First-principles data

clean Ru(0001) surface, reaction HfCp(NMe2)3 → C11H22HfN3* + H* (by C-H scission; HfCp(NMe2)3 = (cyclopentadienyl)tris(dimethylamido)hafnium) at a full inhibitor layer of pyridine (bound by pyridine → pyridine*; 2.5 per nm²), less one molecule per cell,, A = 1.57 nm², P = 10 Pa
functional: transition-state theory on r2SCAN+rVV10
remark: not checked against measurements; with estimated vibrations
Arrhenius activation energy of the reaction from the adsorbed state at 250 °C: 0.57 eV
log10 of the frequency factor for reaction of the adsorbed molecule in s⁻¹ at 250 °C: 13.1
log10 k_fwd (k_fwd in s⁻¹, adsorbed reactant) at 250 °C: 7.6
base-10 logarithm of the reverse rate coefficient in s⁻¹ at 250 °C: 4.9
base-10 logarithm of the reactive sticking coefficient, 250 °C: 0.0